Calculated properties

crystal & system & method & remark & ²⁷Al quadrupolar coupling constant [MHz] \\
\hline
wurtzite AlN & aluminum-site ruthenium, charge -1, spin 1, about C3v symmetry, nucleus: Al with 4 N at 1.85 to 1.92 Å, 2.92 Å from the atom with the most spin, mean of 3 alike & r²SCAN on HSE06 geometries & the ground state is unsure; the sign means little, as η is near 1 & -2.09 \\